DFT results

With r2SCAN+rVV10, averaged at 300 K, we obtain for ScGaTeO₆ (P321, No. 150) an average effective mass of holes of 10.18 m₀.